PET-OMat-S (machine-learned potential) run on MnFeHfSn₂ intermetallic [I4̄m2] finished: formation energy from the elements = 0.1 eV/atom
DFT (PBEsol) run on BaCo6As2 [P4/mmm] finished: formation energy from the elements = -0.3 eV/atom
DFT (PBEsol) run on Pt₃Co₂ intermetallic [Cmmm] finished: formation energy from the elements = 0.0 eV/atom
SOGGA11 run on Cu₄MnTe₃Se [Cm] (remark: doubtful: it includes the strain energy of another functional's geometry) finished: formation energy from the elements = -0.2 eV/atom
DFT (PBEsol) run on V3RuNi3Si5 [R3m] finished: formation energy from the elements = -0.3 eV/atom
hybrid DFT (HSE06) run on Sc₅AsSe₄ [Immm] finished: formation energy from the elements = -1.7 eV/atom
PET-MAD-S 1.6 (machine-learned potential) run on Al₂PSb [Pmc2₁] finished: formation energy from the elements = -0.4 eV/atom
DFT (r2SCAN) run on Ba₂IrHgN (barium iridium mercury nitride) [P4/mmm] finished: formation energy from the elements = -0.7 eV/atom
MS-PBEl run on Fe₂AlS₂ (iron aluminum sulfide) [I4/mmm] finished: formation energy from the elements = 0.0 eV/atom
hybrid DFT (HSE06) run on CoPd₅C₂ (cobalt palladium carbide) [C2] finished: formation energy from the elements = 0.2 eV/atom
DFT (LDA) run on Zr₃As₄ (zirconium arsenide) [I4̄3d] finished: formation energy from the elements = -1.0 eV/atom
SevenNet-0 (machine-learned potential) run on Ba4Rh2AuZn [P-6m2] finished: formation energy from the elements = -0.4 eV/atom
PET-OMat-S (machine-learned potential) run on EuRu₂SiP [I4mm] finished: formation energy from the elements = -0.9 eV/atom
MACE-MPA-0 (machine-learned potential) run on Sr₂CPNIBr [Pm] finished: formation energy from the elements = -1.2 eV/atom
r²SCAN+D3(BJ) run on Cd₅BeS₃Se₃ [P3m1] finished: formation energy from the elements = -0.7 eV/atom
PET-OMat-S (machine-learned potential) run on TiV₃Mn₄ intermetallic [Fmmm] finished: formation energy from the elements = -0.3 eV/atom